formula & case & functional & remark & result \\
\hline
ZnTe & Si incorporated on the Zn sublattice, charge q = 0, off-site relaxation of Si, quasi-interstitial beside the vacant site & PBEsol (partly with r2SCAN force constants) + T-matrix and Boltzmann transport & the same calculation in r2SCAN missed its lab check & n_defect for a 10% reduction in κ_L at 300 K 6.8e+18 cm^-3; n_defect for a 50% reduction in κ_L at 300 K 8.7e+19 cm^-3 \\
Zn substituting for Si at the (131) twin boundary in C54 TiSi2 & 2.74 solute atoms per nm², with a the shortest axis and c the longest & LAK + Landauer transport & the same calculation in r2SCAN missed its lab check on pure metals' clean boundaries; may not be converged & ΔRA relative to the clean boundary -0.2 fΩ m²; area-normalized resistance 1.71 fΩ m²; mean reflection coefficient for electrons 51.8 %; Landauer conductance per unit area 0.3032 ×10¹⁵ S/m² \\